{"compound": "Ti₂ZnAl", "space_group": "P4/mmm", "system": "(110)-oriented surface, 9.9 Å film", "method": "r²SCAN", "surface energy γ [J/m²]": 1.9}
{"compound": "Ni₃S₂", "space_group": "R32", "system": "(0001)-oriented surface, 7.0 Å film", "method": "GGA-PBEsol", "surface energy γ [J/m²]": 1.5}